{"formula": "CaPd2Sb", "sg": "Pnma", "xc": "SCAN+rVV10", "remark": "doubtful: it includes the strain energy of another functional's geometry", "formation energy from the elements [eV atom⁻¹]": -0.9}
{"formula": "PdCu6Zn", "sg": "P-6m2", "case": "point defect Sn_Zn, 1 in 6", "xc": "r2SCAN meta-GGA", "electronic density of states near the Fermi level (within about 0.4 eV) [states/eV per atom]": 0.309}
{"formula": "In2Te5(I)", "sg": "Cc", "xc": "r2SCAN+rVV10", "theoretical widest DOS gap near the Fermi level E_F [eV]": 1.069, "theoretical energy gap between occupied and unoccupied states [eV]": 1.069}
{"formula": "PtPdNi2(11-20) surface", "sg": "R-3m", "case": "8.0 Å film", "xc": "HSE06 hybrid DFT", "theoretical band gap [eV]": 0.0}
{"formula": "Ti3V2Al", "sg": "Cmmm", "xc": "DFT-LDA", "electronic density of states near the Fermi level (within about 0.4 eV) [states/eV per atom]": 1.568}
{"formula": "wurtzite CdS", "case": "point defect Ir_Cd, 1 in 18", "xc": "r2SCAN+D3(BJ)", "ΔE_sub [eV]": 3.5}
{"formula": "Ru5Si3", "sg": "Pbam", "case": "point defect Sb_Si (8-fold site), 1 in 12", "xc": "HSE06 hybrid DFT", "electronic density of states near the Fermi level (within about 0.4 eV) [states/eV per atom]": 0.416}
{"formula": "TeSe(010) surface", "sg": "P212121", "case": "6.6 Å film", "observed": "bulk Se0.5Te0.5 (alloy, P3121): optical gap = 0.75 eV (approximate, nominal composition, optical absorption)", "xc": "PBEsol+D3(BJ)", "theoretical smallest valence-to-conduction band gap at the same k-point [eV]": 0.597}
{"formula": "La2MoO5", "sg": "I4/m", "case": "point defect Fe_Mo, 1 in 4", "xc": "TASK", "remark": "doubtful", "M_tot per cell [Bohr magnetons]": 2.007, "maximum site-projected spin moment [Bohr magnetons]": 1.994}
{"formula": "ScAlGe(100) surface", "sg": "P4/nmm", "case": "15.4 Å film", "xc": "DFT (PBEsol)", "E_surf [J/m2]": 1.3}
{"formula": "Rh4Pt5Zn(110) surface", "sg": "P4/mmm", "case": "7.7 Å film", "xc": "DFT (PBEsol)", "E_surf [J/m2]": 2.4}
{"formula": "Ag2ZnSiO4", "sg": "I-4", "xc": "HSE06 hybrid DFT", "theoretical band gap [eV]": 2.1}
{"formula": "Fe2NiAl3", "sg": "P4/mmm", "case": "point defect In_Al (next to 6 Al and 8 Fe), 1 in 12", "xc": "DFT (PBEsol)", "electronic density of states near the Fermi level (within about 0.4 eV) [states/eV per atom]": 0.834, "spin polarization near the Fermi level [%]": -35.24, "M_tot per cell [Bohr magnetons]": 3.257, "maximum site-projected spin moment [Bohr magnetons]": 0.444}
{"formula": "MnCo3Ga2(010) surface", "sg": "Cmmm", "case": "5.9 Å film", "xc": "PBEsol+DMFT", "theoretical band gap [eV]": 0.0}
{"formula": "HfRh6Sn", "sg": "P4/mmm", "case": "point defect Pb_Sn, 1 in 4", "xc": "r2SCAN meta-GGA", "unit cell dimension a [Å]": 3.930, "unit-cell edge length c [Å]": 7.857, "⟨d⟩ from the doped site to its 12 NNs [Å]": 2.812, "ΔV_atom/V_atom [%]": 0.614}
{"formula": "RbKC2(010) surface", "sg": "Pnma", "case": "8.6 Å film", "xc": "r2SCAN+D3(BJ)-ATM", "E_surf [J/m2]": 0.4}
{"formula": "Ag9ZnIn2", "sg": "P4/mmm", "case": "point defect Ag_i⁰, 24-atom cell", "xc": "HSE06 hybrid DFT", "electronic density of states near the Fermi level (within about 0.4 eV) [states/eV per atom]": 0.239}
{"formula": "MgIn2Ga(110) surface", "sg": "I-4m2", "case": "4.4 Å film", "xc": "optB88-vdW", "WF [eV]": 3.8}
{"formula": "Cu3Sn(10-10) surface", "sg": "P63/mmc", "case": "4.8 Å film", "xc": "HISS", "remark": "doubtful", "electronic density of states near the Fermi level (within about 0.2 eV) [states/eV per atom]": 0.293}
{"formula": "Zr3RuZn2(10-10) surface", "sg": "P-3m1", "case": "8.0 Å film", "xc": "HSE06 hybrid DFT", "theoretical band gap [eV]": 0.0}
{"formula": "Mg2Sc2Zr", "case": "(001) film, about 11 Å thick (on the ordered crystal's own axes), with Hg for the outermost Mg", "xc": "DFT (PBEsol)", "WF [eV]": 4.1}
{"formula": "Cu5Zn2Al(100) surface", "sg": "I4/mmm", "case": "3.7 Å film", "xc": "DFT-LDA", "remark": "doubtful: it includes the strain energy of another functional's geometry", "E_surf [J/m2]": 2.1}
{"formula": "Nb6Fe7", "sg": "R-3m", "case": "Hf substituting for Nb (8-fold site), 4.17% Hf", "xc": "SCAN+rVV10", "electronic density of states near the Fermi level (within about 0.4 eV) [states/eV per atom]": 0.907, "spin polarization near the Fermi level [%]": -7.71, "M_tot per cell [Bohr magnetons]": 39.92, "maximum site-projected spin moment [Bohr magnetons]": 2.005}
{"formula": "In5AlAs2P4", "sg": "P1", "xc": "PET-OMAD-S (machine-learned potential)", "Voigt–Reuss–Hill shear modulus [GPa]": 29.26, "E_VRH [GPa]": 76.01, "highest Γ-point phonon frequency of the simulation cell [cm⁻¹]": 397.6, "enthalpy of mixing ΔH_mix from the R3 end members In5AlAs6 and In5AlP6 [meV atom⁻¹]": 1.767, "Voigt-Reuss-Hill Poisson ratio ν_VRH": 0.299, "Vickers hardness (empirical model) [GPa]": 4.419}